Calculated properties

(2×1) Si(001) with H termination everywhere else, gain peak (mostly the Ge-H stretch of GeH bonded to Ge and two Si) in the infrared difference spectrum (after less before, reacting groups only, field normal to the surface, 20 cm-1 line width) of the step SiH3CH3(g) → SiH2CH3* + H* (at the two atoms of one dimer (bare Ge and bare Ge)), 2.4 nm² surface cell
functional: r2SCAN+rVV10
remark: the product may have lower forms
ν̃_harm: 2067 cm-1

hydroxylated monoclinic HfO₂(1̄11) slab carrying 2.3 bridging and 2.3 terminal OH groups per square nanometer, band of the Si-C stretch of CH3 bonded to Si (mixed with the rock of CH3 bonded to Si; 2 modes per cell) at the reacting site after the step O-H* + SiMe2(NMe2)2 → O-SiMe2(NMe2)* + HNMe2, 1.3 nm² surface cell
functional: PBEsol
remark: such values missed their lab check in r2SCAN+rVV10; the product may have lower forms
intensity-weighted mean harmonic frequency: 665 cm-1

low-cristobalite SiO₂(101) (single-silanol coverage: 4.9 nm⁻²), band of the Hf-O stretch of OH bonded to Hf (one mode per cell) at the reacting site after the step O-HfCl3* + H2O → O-HfCl2(OH)* + HCl (earlier: HfCl4 binds at O-H and loses Cl as HCl), 1.6 nm² surface cell
functional: r2SCAN+rVV10
remark: such values missed their lab check in r2SCAN+rVV10; the product may have lower forms; less sure, as it couples to atoms that were held
ν̃_harm: 582 cm-1
ω_harm (D in place of H): 556 cm-1

amorphous Al₂O₃ with a surface fluorine concentration of 7.2 at./nm², band of the Al-F stretch of F bonded to Al (the higher in wavenumber of 2 such; one mode per cell), 1.1 nm² surface cell
functional: r2SCAN+rVV10
remark: such values missed their lab check in r2SCAN+rVV10; one small patch, and a learned potential made the glass
ν̃_harm: 905 cm-1

zinc-blende SiGe, pair made of the Si vacancy and an interstitial H atom, an ordered alloy, charge 0, Cs symmetry, local vibrational mode: the highest of 3, mainly a stretch of Ge-H
functional: r²SCAN
remark: a nearby empty level may soften the modes too much
ν_harm: 2049 cm-1
harmonic wavenumber for a supercell of 64 lattice sites with single-k-point sampling: 2001 cm-1
harmonic vibrational frequency of the deuterated defect (H → D): 1458 cm-1

β-Si3N4(0001) with 6.0 OH and 6.0 NH per nm², band of the antisymmetric Si-N stretch of NH bonded to two Si (one mode per cell), 1.5 nm² cell
functional: PBEsol
remark: such values missed their lab check in r2SCAN+rVV10; less sure, as it couples to atoms that were held
ν̃_harm: 876 cm-1

hafnium silicate (I4₁/amd), pair made of a B substitutional on Si and a F substitutional on O, charge 0, Cs symmetry, local vibrational mode: the 2nd highest of 3
functional: PBEsol at r2SCAN's lattice
remark: its lab check passed, but had no case like this; may lie within the host's longitudinal optical band
ν_harm: 1127 cm-1

4H-silicon carbide (P6₃mc), pair made of an As substitutional on Si and a C-on-Si antisite defect, 4H polytype, charge +1, C1 symmetry, local vibrational mode: the highest of 6 found about its light atoms, mostly of atoms other than the defect's C, in a phonon gap
functional: HSE06 at r2SCAN's lattice
remark: its lab check passed, but had no case like this; the defect has a further local mode, which wasn't calculated
ν_harm: 728 cm-1

ZrO₂(1̄11) (monoclinic, hydroxylated, terminal OH 2.3/nm², bridging OH 2.3/nm², H₂O 2.3/nm²), band of the bend of OH bonded to two Zr (the higher in wavenumber of 2 such; 3 modes per cell), 1.3 nm² surface cell
functional: r2SCAN+rVV10
remark: such values missed their lab check in r2SCAN+rVV10
intensity-weighted mean harmonic frequency: 910 cm-1
ω_harm (D in place of H): 663 cm-1

Ge(100)-(2×1), with one OH and one H on each dimer, and every OH on the same side of the row, band of the bend of OH bonded to Ge and Hf (the higher in wavenumber of 2 such; one mode per cell) at the reacting site after the step O-H* + HfCl4 → O-HfCl3* + HCl, 1.3 nm² cell
functional: r2SCAN+rVV10
remark: the product may have lower forms
ν̃_harm: 1054 cm-1
ω_harm (D in place of H): 761 cm-1

(0001)-oriented hexagonal La₂O₃ with a hydroxylated surface (OH coverage: 10.0 nm⁻²), band of the bend of OH bonded to three La (mixed with the bend of OH bonded to two La; the 5th highest in wavenumber of 6 such; 6 modes per cell), 1.2 nm² surface cell
functional: PBEsol
remark: such values missed their lab check in r2SCAN+rVV10; one of several forms of this termination
intensity-weighted mean harmonic frequency: 535 cm-1

gaseous Hf(OH)⁻, triplet, anion of: hydroxohafnium
functional: ωB97X-D3(BJ)
remark: more diffuse functions might bind the anion more; the ion is at best metastable
vibrational wavenumber in the harmonic approximation (mode 1 out of 3, lowest first): 342 cm-1
vibrational wavenumber in the harmonic approximation (mode 2 out of 3, lowest first): 573 cm-1
vibrational wavenumber in the harmonic approximation (mode 3 out of 3, lowest first): 3837 cm-1